First-principles data

With r²SCAN, we obtain for neutral antisite Cr on the Ag sublattice in TaCr3Ag2S8 [R-3m, No. 166] (cell size N_atoms = 28) a net spin moment of the cell of 22.98 μB and a largest spin moment on one atom of 3.603 μB.
With r²SCAN, we obtain for the (100) surface plane of Pt2LaB2C [I4/mmm, No. 139] (film thickness 7.7 Å) a mean distance to the nearest neighbour of 1.921 Å, a distance between the film's outermost nuclei of 6.013 Å and a shortest distance between two atoms of 1.472 Å.
With r²SCAN+D3(BJ), we obtain for Ti on the Y site in MoY6O12 [R-3, No. 148] (site fraction 1/12) (remark: doubtful: differences from other cells or methods may come from unequal k-meshes, smearings or other settings) a largest spin moment on one atom of 0.568 μB.
Calculations on In8Mg3Sr3 [Immm, No. 71] with mBEEF (remark: doubtful: it includes the strain energy of another functional's geometry) yield a formation energy of -0.4 eV per atom.
With r²SCAN+D3(BJ)-ATM, we obtain for a neutral F monovacancy in V2BaF6 [P-31m, No. 162] (relative to the pure elements, supercell of 27 atoms) (remark: not the ground state; doubtful: it includes the strain energy of another functional's geometry) a formation energy of 6.2 eV.
With LDA, we obtain for Zn2CdO3 [Fmmm, No. 69] (remark: doubtful: the gap is so narrow that the bands may be crossed or inverted) a theoretical band gap of 0.1 eV.
Calculations on NiRb2As2 [Cmcm, No. 63] with PET-MAD-S 1.6 (machine-learned potential) yield a volume of 29 Å³ per atom.
With r²SCAN+rVV10, we obtain for neutral antisite Se on the S sublattice in Ge4SSe3 [Pc, No. 7] (relative to the pure elements, supercell of 32 atoms) a formation energy of 0.2 eV.
Calculations on Zn on the Ir site in A15 IrV3 (site fraction 1/8) with HSE yield a density of states within about 0.4 eV of the Fermi level of 0.521 states/eV per atom.
Calculations on the (100) surface plane of Ti5Si [Cmmm, No. 65] (film thickness 7.8 Å) with PET-OMAD-S (machine-learned potential) yield a surface energy of 1.7 J/m².
Calculations on Mg on the W site in ε-W2C (site fraction 1/18) with GGA-PBEsol yield a substitution energy of 0.3 eV.
With r²SCAN+rVV10, we obtain for I on the Te site (3-fold site) in MnLaOTe2 [C2/m, No. 12] (site fraction 1/12) (remark: not the ground state; doubtful: the average over energy may be far from the value at the Fermi level itself, and can even change the other way) a spin polarisation near the Fermi level of 68.69 %.
Calculations on Zn3AsCl3 [Pm, No. 6] with LDA yield a theoretical widest gap near the Fermi level of 0.949 eV and a theoretical gap between filled and empty levels of 0.949 eV.
Calculations on neutral N in an interstitial position in BiCu2Sc2 [P4/mbm, No. 127] (cell size N_atoms = 30) with GGA-PBEsol yield a density of states within about 0.4 eV of the Fermi level of 0.515 states/eV per atom.
With r²SCAN, we obtain for Na substituting for Ba in cubic perovskite BaMoO3 [Pm-3m] (12.5% Na) a density of states within about 0.4 eV of the Fermi level of 0.362 states/eV per atom.
Calculations on a neutral Sc monovacancy (next to 1 As, 2 Bi and 3 Se) in BiSc4AsSe2 [P2/m, No. 10] (relative to the pure elements, supercell of 32 atoms) with LDA (remark: doubtful: it includes the strain energy of another functional's geometry) yield a formation energy of 2.0 eV.
With MACE-MPA-0 (machine-learned potential), we obtain for PbInZn4Hf6 [I4/mmm, No. 139] a transverse speed of sound in a polycrystal of 1.764 km/s and an elastic Debye temperature of 218.8 K.
With r²SCAN, we obtain for the (100) surface plane of Al2Ni3 [Fdd2, No. 43] (film thickness 8.4 Å) a surface energy of 2.1 J/m².
With optB88-vdW, we obtain for MoTaS2Se2 [Pmc2_1, No. 26] a density of states within about 0.4 eV of the Fermi level of 0.522 states/eV per atom.
Calculations on Cu2PtMn [I4/mmm, No. 139] with PET-OMat-S (machine-learned potential) yield a shear modulus (Hill average) of 60.91 GPa, a Young's modulus (Hill average) of 160.6 GPa, an elastic constant C11 of 198.4 GPa, an elastic constant C12 of 130.1 GPa, an elastic constant C13 of 120.2 GPa and an elastic constant C33 of 189.0 GPa.
With PBEsol+DMFT, we obtain for the (001) surface plane of Ni4Pd3Co2 [C2/m, No. 12] (film thickness 11.0 Å) a largest lasting moment of a d shell in the paramagnet of 1.808 μB and a largest instantaneous moment of a d shell of 1.952 μB.
Calculations on N on the O site (next to 2 Hf and 1 Ti) in TiHfO4 [P-42_1m, No. 113] (site fraction 1/16) with B3LYP (remark: doubtful) yield a theoretical widest gap near the Fermi level of 2.469 eV. When TiHfO4 (orthorhombic, Pbcn) is measured, the optical gap is 3.42 eV (film, annealed, indirect allowed transition, XPS Hf:Ti 0.38:0.62, optical absorption).
With r²SCAN+SOC, we obtain for La on the Ba site in GaAgMg2Ba [I4mm, No. 107] (site fraction 1/5) (remark: doubtful: it includes the strain energy of another functional's geometry) a substitution energy of -0.3 eV.
Calculations on the (001) surface of In2HfCl2Br4 [C2/m] (17.9 Å film) with GGA-PBEsol yield an ionization potential of 6.2 eV.
With PBEsol+SOC, we obtain for MnYMg14 [P-6m2, No. 187] a density of states within about 0.4 eV of the Fermi level of 0.577 states/eV per atom, a largest spin moment on one atom of 3.785 μB and a largest orbital moment on one atom, in size of 0.025 μB.
With GGA-PBEsol, we obtain for Be on the Ge site in pyrite-type GeN2 (site fraction 1/16) a theoretical widest gap near the Fermi level of 2.234 eV and a theoretical gap between filled and empty levels of 0.000 eV.
Calculations on P on the Te site (site 3 of 7) in ZnCd7SeTe7 [Cm, No. 8] (site fraction 1/21) with r²SCAN yield a lattice constant a of 7.854 Å, a lattice constant b of 4.535 Å, a lattice constant c of 29.82 Å, a mean distance from the doped site to its 4 nearest neighbours of 2.508 Å and a change in volume per atom of -1.496 %.
With HSE12, we obtain for double perovskite CaHe2ZrF6 a theoretical smallest direct gap of 9.990 eV.
With AM05, we obtain for FeNb3Zr2 [R-3m, No. 166] a density of states within about 0.4 eV of the Fermi level of 0.957 states/eV per atom.
With PET-OMAD-S (machine-learned potential), we obtain for AgAu4Pt [Cmc2_1, No. 36] a bulk modulus of 169 GPa.
With HSE, we obtain for O on the F site in RhF3 [Fd-3m, No. 227] (site fraction 1/24) a lattice constant a of 10.28 Å, a mean distance from the doped site to its 2 nearest neighbours of 1.861 Å and a change in volume per atom of -0.363 %.
Calculations on a film with its surfaces parallel to the (110) planes of PtLaAs (~7 Å thick, indexed on the ordered crystal's axes, outermost La replaced by Y) with r²SCAN yield an electron affinity of 3.9 eV.